Simulation summary

| compound | theory | remark | result |
|---|---|---|---|
| the reaction MoOF* → MoF* + O* on Mo(110) | harmonic transition-state theory on optB88-vdW//rev-vdW-DF2 | the same calculation in rev-vdW-DF2 missed its lab check on barriers | log10 of the forward rate constant in s⁻¹ (200 °C) 5.8; log10 of the forward rate constant in s⁻¹ (300 °C) 7.0; log10 of the forward rate constant in s⁻¹ (400 °C) 7.9; log10 of the backward rate constant in s⁻¹ (300 °C, per site at unit coverages) 5.8 |
| step in which adsorbed Ru(C2H5) and adsorbed O react to give adsorbed Ru(C2H4) and adsorbed OH on Ru(10-15) | harmonic transition-state theory on rev-vdW-DF2 | this method missed its lab check on barriers | log10 of the forward rate constant in s⁻¹ (200 °C, per site at unit coverages) 0.1; log10 of the forward rate constant in s⁻¹ (300 °C, per site at unit coverages) 2.4; log10 of the forward rate constant in s⁻¹ (400 °C, per site at unit coverages) 4.1; log10 of the backward rate constant in s⁻¹ (300 °C, per site at unit coverages) 2.2 |